MgIr2Ga [P4/mmm] (-1.5% biaxial strain in the (100) plane) was studied in r2SCAN, where its cell length c equals 3.013 Å, its calculated density equals 14.41 g/cm³, its ⟨dNN⟩ equals 2.593 Å, its minimum first-shell distance around Mg equals 2.593 Å, its largest Mg–ligand distance in the first coordination shell equals 2.639 Å and its out-of-plane strain normal to (100) equals 1.121 %.